Simulation summary

1. proton bonded to O at the 180° domain wall on (010) in polar orthorhombic (Pca2₁) Hf0.5Zr0.5O2, with the tetragonal pattern reversed and the polar layers in register, which is locally Pbca, cations ordered in planes that alternate along c, charge +1, defect at (0.25, 0.25, 0.25) of the non-polar parent's cell, 4-fold O site, one defect per 53 Å² of wall: r²SCAN+rVV10 (remark: the proton changes its anion as the wall passes; the defect changes its form as the wall passes) shortest bond length of H at its most favourable position at the domain wall 1.03 angstrom, AIM charge of H (Bader partitioning) at its optimal site at the domain wall 0.60 e
2. proton bound to O at the 180° domain wall on (100) in tetragonal PbTiO3, with a and b clamped to SrTiO3, charge +1, defect at (0.5, 0.5, 0) of the non-polar parent's cell, one defect per 65 Å² of wall: r²SCAN+rVV10 shortest bond length of H at its most favourable position at the domain wall 0.97 angstrom, AIM charge of H (Bader partitioning) at its optimal site at the domain wall 0.54 e, minimum bond length at H in the domain where the defect is lowest in energy 0.97 angstrom, Bader charge of H in its preferred domain 0.54 e